Crystal & Symmetry & System & Method & Result \\
\hline
CsBeBrCl$_2$ & Cc & uniaxial strain ε = -1.2% along [100] & r²SCAN & energy relative to the unstrained cell 0.270 meV/atom; uniaxial stress, positive in tension -0.239 GPa \\
InGa5As6 & P31m & -1.5% uniaxial strain along [11-20] & GFN1-xTB (tight binding) & energy relative to the unstrained cell 1.340 meV/atom; uniaxial stress, positive in tension -1.192 GPa \\
rock-salt MgSe & Fm-3m & +1.5% biaxial strain in the (110) plane & PET-OMAD-S+D3(BJ) (machine-learned potential) & energy relative to the unstrained cell 3.899 meV/atom; mean in-plane stress, positive in tension 2.086 GPa \\
LiCuGa$_2$Se$_2$S$_2$ & C2 & biaxial ε$_∥$ = +1.2%, (010) plane & r²SCAN & energy relative to the unstrained cell 1.308 meV/atom; mean in-plane stress, positive in tension 0.826 GPa \\